DFT results

* RbHgBiCl6 (space group P312): DFT-PBEsol volume 33.5 Å³/atom
* ZrNiSi4 (space group R-3m): PET-OMAD-S (machine-learned potential) (remark: without LO-TO splitting) top optical phonon 414 cm-1
* tetragonal Ti2IrSi3 (space group P4/mmm, tetragonal): DFT-PBEsol volume 13.8 Å³/atom
* monoclinic Nb4V3WAl4 (space group P2/m, monoclinic): DFT-r2SCAN mean distance from V to its 6 nearest neighbours 2.537 Å, mean distance from W to its 6 nearest neighbours 2.575 Å
* rhombohedral HgGa2Se2 (space group R-3m, rhombohedral): PET-OMat-S (machine-learned potential) (remark: doubtful: it relaxed to a cell whose proportions differ from the given one's by over 8%; without LO-TO splitting) top optical phonon 294 cm-1
* orthorhombic osmium tetraphosphide (OsP4) (space group C2221, orthorhombic): DFT-PBEsol (remark: doubtful) mean electronic relative permittivity 18.07, long-wavelength refractive index (mean over directions) 4.251
* monoclinic CsAlSe3 (space group Cc, monoclinic), (001) plane strained biaxially by -0.8%: B3LYP (remark: without LO-TO splitting) top optical phonon 392 cm-1
* NbIrGe (space group P-6m2): rSCAN theoretical band gap 0.00 eV